Computed values

| compound | case | method | remark | result |
|---|---|---|---|---|
| the reaction Ru(cymene)(chd)* → Ru(chd)* + cymene* on Ru(10-15) precovered with 5.9 O per nm² | 1.69 nm² cell, chd: 1,3-cyclohexadiene, cymene: p-cymene | harmonic transition-state theory on optB88-vdW//rev-vdW-DF2 | the same calculation in rev-vdW-DF2 missed its lab check on clean surfaces' barriers; the layer rearranges into a higher form than its reference, and a lower one may exist; an adsorbate's ring lies on the surface, and has nearly left its metal; an adsorbed state may be short-lived; it may split as it lands; the barrier may be far too high, as the path may not begin at the reactant's lowest pose; the search may have missed a lower arrangement of the layer; the path may rise further; only an estimate, as no saddle converged; may be too fast, as any rise to the separated fragments isn't counted | log10 of the forward rate constant in s⁻¹ (200 °C) 7.0; log10 of the forward rate constant in s⁻¹ (300 °C) 8.1; log10 of the forward rate constant in s⁻¹ (400 °C) 8.8 |
| the reaction N2O* → N2* + O* on Ir(111) precovered with 7.8 CO per nm² | 1.03 nm² cell | harmonic transition-state theory on rev-vdW-DF2 | this method missed its lab check on clean surfaces' barriers; the layer rearranges into a higher form than its reference, and a lower one may exist | log10 of the forward rate constant in s⁻¹ (200 °C) 12.9; log10 of the forward rate constant in s⁻¹ (300 °C) 12.9; log10 of the forward rate constant in s⁻¹ (400 °C) 12.9 |
| CH₂C(O)O* + O* → CHC(O)O* + OH* on Rh(100) | - | harmonic transition-state theory on rev-vdW-DF2 | this method missed its lab check on barriers | log10 of the forward rate constant in s⁻¹ (200 °C, per site at unit coverages) 0.2; log10 of the forward rate constant in s⁻¹ (300 °C, per site at unit coverages) 2.4; log10 of the forward rate constant in s⁻¹ (400 °C, per site at unit coverages) 3.9; log10 of the backward rate constant in s⁻¹ (300 °C, per site at unit coverages) 3.2 |
| breakup of surface-bound CH₃OH into adsorbed CH₃ and OH fragments on the (321) face of molybdenum already carrying 3.6 N(CH₃)₂ per square nanometer | surface cell area 1.11 nm² | harmonic transition-state theory on r2SCAN+rVV10//rev-vdW-DF2 | the same calculation in rev-vdW-DF2 missed its lab check on clean surfaces' barriers | log10 of the forward rate constant in s⁻¹ (200 °C) 6.2; log10 of the forward rate constant in s⁻¹ (300 °C) 7.4; log10 of the forward rate constant in s⁻¹ (400 °C) 8.3; log10 of the backward rate constant in s⁻¹ (300 °C, per site at unit coverages) -14.9; log10 of the reaction probability per collision from the gas (300 °C, if the layer doesn't block it) -5.5 |